We ran rMS-RPBEl on Ge1 La3 N1 [No. 221] and found that its electronic density of states near the Fermi level (within about 0.2 eV) is 0.618 states/eV per atom.
When Ir5Sn2 [P4/mmm] is calculated with WC, the calculated band gap Eg is 0.00 eV.
We ran HSE06+D3(BJ) on C8H18N2Se4 [No. 12] and found that its conduction-band effective mass is 1.32 m₀.
When Co1 Pb1 S2 [No. 129] (ferromagnetic configuration) is calculated with r2SCAN meta-GGA (remark: doubtful), the magnetic moment is 0.39 μ_B/atom.